First-principles data

Formula, Symmetry, System, Theory, Remark, Result, experimental value
diamond-cubic germanium, -, -, DFT (LDA), -, bulk modulus K 73 GPa, "bulk modulus = 75 GPa (diamond, 300 K)"
Sn2HfGeN4, Cm, -, DFT-PBE, -, minimum distance from Hf to its nearest neighbors 2.037 Å; largest Hf–ligand distance in the first coordination shell 2.094 Å, -
TaNb4P5, P-6m2, +2% (0001) biaxial strain, DFT-PBEsol, -, a-axis lattice constant 3.353 Å; c lattice constant 16.36 Å; density ρ 7.375 g cm⁻³; mean NN distance 2.534 Å; minimum distance from Nb to its nearest neighbors 2.533 Å; largest Nb–ligand distance in the first coordination shell 2.535 Å, -
MnFe3, C2/m, -0.75% axial strain in the [100] direction, DFT (LDA), -, largest Fe–ligand distance in the first coordination shell 2.408 Å; mean strain normal to the load axis 0.162 %, -
HfPtS2Se2, Pm, +2.25% shear strain between [010] and [100], PBE+D3(BJ), -, CBM effective mass 0.50 m_0, -
hafnium orthosilicate, Ima2, -0.5% axial strain in the [100] direction, DFT-PBE, -, calculated minimum direct band gap 4.463 eV, -
NaVSe2, R-3m, -, DFT-PBE, -, magnetic moment 0.50 μB/atom, -
Ga7AlSb8, Pmm2, -, PET-MAD-S 1.6 (machine-learned potential), -, formation enthalpy -0.24 eV per atom, -
Ge2Si5C5, P3m1, under 1 GPa, optB88-vdW, -, V/N 12.8 A^3/atom, -
Sc5InAlN7, Cm, -1.6% (001) biaxial strain, DFT (r2SCAN), -, CBM effective mass 0.43 m_0, -
SnHgSeTe, Pm, -, DFT (r2SCAN), doubtful: it includes the strain energy of another functional's geometry, formation enthalpy -0.19 eV per atom, -
Tl2Ga2SSe3, -, 2D sheet, DFT-PBE, doubtful, ionization potential 6.32 eV, -